{"formula": "substitutional Al on Si sites at the (114)[1-10] symmetric tilt grain boundary of C11b-WSi2", "case": "solute swapped for a Si atom 3.1 Å from the plane of the boundary, one per 0.82 nm² of boundary area", "xc": "r²SCAN", "remark": "not checked against measurements", "segregation energy relative to a substitutional site in bulk WSi2 (negative = favorable segregation) [eV]": 0.05}